- SnCuF$_{6}$ [P$\bar{1}$], -3% uniaxial strain along [010]: PBEsol+SOC net moment 0.12 μB/atom